Simulation summary

Rb$_3$CrBr$_6$ (space group R$\bar{3}$c, no. 167); r2SCAN+U+rVV10; elastic stiffness C11: 33.2 GPa; elastic stiffness C12: 12.0 GPa; elastic stiffness C13: 8.6 GPa; elastic stiffness C33: 10.1 GPa; elastic stiffness C44: 6.2 GPa; elastic stiffness C14: -2.4 GPa
AcFeTcO$_6$ (space group P312, no. 149); r2SCAN+U shifted to the HSE06 gap; ordinary refractive index at 589 nm: 2.17; index of refraction along c at a wavelength of 589 nm: 2.56
CsMoHP$_2$O$_9$ (space group P2$_1$/c, no. 14); r2SCAN + SOC; VB spin splitting: 0.00 meV; valence-band linear Rashba/Dresselhaus spin-splitting coefficient: 0.00 eV Å; CB spin splitting: 0.00 meV; k-linear conduction-band spin-splitting coefficient: 0.00 eV Å
LaBiO$_2$Se (space group P2$_1$/m, no. 11); r2SCAN; nearest-neighbour Bi–O distance: 2.28 Å; nearest-neighbour La–O distance: 2.40 Å; nearest-neighbour La–Se distance: 3.10 Å
C$_{14}$H$_{10}$N$_4$O$_6$ (space group P2$_1$/c, no. 14); r2SCAN+rVV10; energy separation ΔE to the next valence band: 0.00 eV
BaNiHfS3 (space group Cmcm); r2SCAN; ε″ (interband, 3 eV): 5.7; ε″ (interband, 5 eV): 4.9
SrScMg$_2$In$_4$ (space group R$\bar{3}$m, no. 166); r2SCAN; colour parameter L*: 82; CIE a*: -3; CIELAB yellow-blue coordinate b*: 2; CIELAB chroma C*: 4
Cs$_2$Na$_2$ThO$_4$ (space group C2/m, no. 12); r2SCAN; m$_e$* (DOS): 0.52 m_e; electron effective density of states (Nc) at 300 K: 9.4e+18 cm⁻³; energy separation to the next conduction band: 1.09 eV; m$_h$*: 6.7 m_e; hole density-of-states effective mass: 7.7 m_e; N$_V$ (300 K): 5.3e+20 cm⁻³
Y5Sn3Ge (space group P63/mcm); r2SCAN; occupation n_4s per Ge atom: 1.4; occupied Ge 4s band center relative to the Fermi level: -8.20 eV; occupation n_4p per Ge atom: 2.9; occupied Ge 4p band center relative to the Fermi level: -1.96 eV
CsCeIn$_2$Cl$_6$ (space group R3, no. 146); HSE06; largest magnitude of the magnetisation integrated over one Ce-centred atomic sphere: 0.98 μB
Pd$_3$Pt$_2$Sb (space group Cmmm, no. 65); r2SCAN; Sb-site V$_{zz}$: 4.57 ×10²¹ V/m²; EFG asymmetry parameter η at the Sb site: 0.50; absolute value of the nuclear quadrupole coupling constant of antimony: 60.0 MHz; highest zero-field quadrupole resonance frequency of the Sb nuclei: 17.2 MHz
CaCrSi$_2$O$_6$ (space group C2/c, no. 15); r2SCAN+U; hull distance: 77 meV/atom; density: 3.51 g/cc